{"compound": "orthorhombic Sr4ScAl3O10", "space_group": "No. 30", "method": "r2SCAN meta-GGA", "ΔE_f [eV per atom]": -3.30}
{"compound": "PtBe", "space_group": "Pm-3m", "method": "r2SCAN meta-GGA", "ΔE_f [eV per atom]": -0.77}
{"compound": "rhombohedral CsTi2SeS3", "space_group": "No. 166", "method": "GGA-PBE", "ΔE_f [eV per atom]": -1.40}
{"compound": "orthorhombic K2NiP", "space_group": "No. 63", "method": "r2SCAN meta-GGA", "ΔE_f [eV per atom]": -0.34}
{"compound": "rhombohedral Si5O9Br2", "space_group": "No. 160", "method": "r2SCAN meta-GGA", "ΔE_f [eV per atom]": -2.64}
{"compound": "tetragonal Li3(SO4)Cl", "space_group": "No. 129", "method": "r2SCAN meta-GGA", "ΔE_f [eV per atom]": -2.03}
{"compound": "orthorhombic CaThPt3", "space_group": "No. 65", "system": "nonmagnetic calculation", "method": "r²SCAN+rVV10", "ΔE_f [eV per atom]": -1.13}
{"compound": "orthorhombic Pt3Cu2Zn", "space_group": "No. 65", "method": "r2SCAN meta-GGA", "ΔE_f [eV per atom]": -0.34}
{"compound": "cubic RaRh2", "space_group": "No. 227", "method": "r2SCAN meta-GGA", "ΔE_f [eV per atom]": 0.06}
{"compound": "tetragonal PrNi2Bi2", "space_group": "No. 129", "method": "r2SCAN meta-GGA", "ΔE_f [eV per atom]": -0.37}
{"compound": "tetragonal LiMgHfPd", "space_group": "No. 129", "method": "r2SCAN meta-GGA", "ΔE_f [eV per atom]": -0.37}
{"compound": "orthorhombic BaNi4Ge", "space_group": "No. 65", "method": "r2SCAN meta-GGA", "ΔE_f [eV per atom]": -0.09}
{"compound": "monoclinic Sr2PdAu", "space_group": "No. 11", "method": "r2SCAN meta-GGA", "ΔE_f [eV per atom]": -0.74}
{"compound": "monoclinic NaPa9", "space_group": "No. 12", "method": "r2SCAN meta-GGA", "ΔE_f [eV per atom]": 0.05}
{"compound": "rhombohedral Mg3ZnGaTaO8", "space_group": "No. 160", "method": "r2SCAN meta-GGA", "ΔE_f [eV per atom]": -2.66}
{"compound": "BaLa2Al2Si2", "space_group": "Immm", "method": "r2SCAN meta-GGA", "ΔE_f [eV per atom]": -0.56}
{"compound": "tetragonal CsNaTe", "space_group": "No. 129", "method": "r²SCAN+rVV10", "ΔE_f [eV per atom]": -1.24}
{"compound": "Rb2MgCl4", "space_group": "I4/mmm", "method": "r2SCAN meta-GGA", "ΔE_f [eV per atom]": -2.25}
{"compound": "cubic Rb2Ge2O3", "space_group": "No. 199", "method": "r2SCAN meta-GGA", "ΔE_f [eV per atom]": -1.57}
{"compound": "orthorhombic Cs2ZnS2", "space_group": "No. 72", "method": "r²SCAN+rVV10", "ΔE_f [eV per atom]": -1.29}
{"compound": "hexagonal LaHTe", "space_group": "No. 194", "method": "r²SCAN+rVV10", "ΔE_f [eV per atom]": -1.49}
{"compound": "CsBaI3", "space_group": "Cmcm", "method": "r²SCAN+rVV10", "ΔE_f [eV per atom]": -1.94}
{"compound": "CsGaF4", "space_group": "Pmmn", "method": "GGA-PBEsol", "ΔE_f [eV per atom]": -2.77}
{"compound": "orthorhombic LuSeF", "space_group": "No. 63", "method": "r²SCAN+rVV10", "ΔE_f [eV per atom]": -3.12}
{"compound": "LiMgAuSn", "space_group": "F-43m", "method": "r2SCAN meta-GGA", "ΔE_f [eV per atom]": -0.42}
{"compound": "monoclinic TiS2Cl2", "space_group": "No. 12", "method": "HSE06+D3", "ΔE_f [eV per atom]": -1.31}
{"compound": "Ca5Pd2Si", "space_group": "I4/mcm", "method": "r2SCAN meta-GGA", "ΔE_f [eV per atom]": -0.56}
{"compound": "hexagonal Sr3(BO3)As", "space_group": "No. 194", "method": "r2SCAN meta-GGA", "ΔE_f [eV per atom]": -2.60}
{"compound": "gamma0-Li2MgSiO4", "method": "r2SCAN meta-GGA", "ΔE_f [eV per atom]": -2.81}
{"compound": "orthorhombic TbNiAl2", "space_group": "No. 63", "method": "r2SCAN meta-GGA", "ΔE_f [eV per atom]": -0.68}
{"compound": "TiAl3-type Pd3Tl", "space_group": "I4/mmm", "method": "r2SCAN meta-GGA", "ΔE_f [eV per atom]": -0.24}
{"compound": "Pt5Si2", "space_group": "I4/mmm", "method": "r2SCAN meta-GGA", "ΔE_f [eV per atom]": -0.67}